Calculated properties

Formula & System & Method & Remark & Quadrupole coupling C_Q of ¹⁷O [MHz] \\
\hline
low-density a-InGaZnO₄ (ρ = 5.24 g/cm³) & O atom (bonded to 1 In, 1 Ga and 1 Zn; 2.74 Å from the defect) at interstitial H (charge -1; as H on metal; nearest metals Zn at 1.6 Å, In at 2.0 Å, Ga at 2.9 Å, Ga at 3.1 Å and In at 3.3 Å) & HSE06 on r2SCAN geometries & such values missed their lab check; a learned potential made the glass; usually not the lowest form at this charge & 6.04 \\